Computed values

We ran GGA-PBE on β-MoGe2 (I4/mmm) (under +1% of biaxial strain in the (001) plane) and found that its DOS near E_F (about ±0.4 eV) is 0.240 states/eV per atom. When tetragonal Al2Cd (I4/mmm, no. 139) is calculated with r²SCAN, the DOS near E_F (about ±0.4 eV) is 0.390 states/eV per atom. We ran rev-vdW-DF2 on a neutral molybdenum-on-tungsten antisite defect (Mo_{W}) (site 1 of 3) in monoclinic W3MoGeSi7 (Cm, no. 8) (36-site supercell) and found that its DOS near E_F (about ±0.4 eV) is 0.141 states/eV per atom. When a chlorine atom occupying a sulfur lattice site (Cl_{S}) (next to 3 Mo) in trigonal TaMoS2Se2 (P3m1, no. 156) (12.5% Cl-doped, under -1.5% (0001) epitaxial strain) is calculated with r2SCAN+rVV10 (remark: doubtful: the average over energy may be far from the value at the Fermi level itself, and can even change the other way), the DOS near E_F (about ±0.4 eV) is 0.421 states/eV per atom. We ran GGA-PBEsol on a titanium atom occupying a tantalum lattice site (Ti_{Ta}) (site 3 of 3) in rhombohedral Ta3WMo3 (R3m, no. 160) (-2.25% biaxial strain in the (0001) plane, 1/12 doping) and found that its DOS near E_F (about ±0.4 eV) is 0.525 states/eV per atom. We ran r²SCAN on As substituting for C in Si3C (P-1) (1 in 8) and found that its DOS near E_F (about ±0.4 eV) is 0.136 states/eV per atom. When the (10-10) surface of WN (P63mc) (7.5 Å film) is calculated with r2SCAN+SOC, the DOS near E_F (about ±0.4 eV) is 0.526 states/eV per atom. When SnReS4 (P-6m2) is calculated with optB88-vdW (remark: doubtful: the average over energy may be far from the value at the Fermi level itself, and can even change the other way), the DOS near E_F (about ±0.4 eV) is 0.355 states/eV per atom. We ran r²SCAN on a neutral nickel monovacancy (V_{Ni}) in rhombohedral CoNiSi4 (R-3m, no. 166) (24-site supercell) and found that its DOS near E_F (about ±0.4 eV) is 0.225 states/eV per atom. We ran r²SCAN on a sheet of Ge2SSe3 and found that its DOS near E_F (about ±0.4 eV) is 0.162 states/eV per atom. We ran GGA-PBE on a free-standing 2D crystal of ZrTaSnSe4S2 and found that its DOS near E_F (about ±0.4 eV) is 0.271 states/eV per atom and its ΔE_mix vs. isostructural 2D ZrTaSnS6 and 2D ZrTaSnSe6 is -2.903 meV per atom. When a zinc atom occupying a lithium lattice site (Zn_{Li}) in tetragonal Li6CoCl8 (I4/mmm, no. 139) (1 of 12 replaced) is calculated with GGA-PBE (remark: doubtful), the DOS near E_F (about ±0.4 eV) is 0.175 states/eV per atom and the spin polarisation near the Fermi level is -99.99 %.